First-principles data

## ZnSiN₂ (space group R3m, no. 160), -2.25% [112̄0] uniaxial strain, lateral dimensions fixed
DFT-PBEsol results
mean nearest-neighbour distance: 1.767 Å
minimum first-shell distance around N: 1.648 Å
longest N bond length in the first coordination shell: 2.074 Å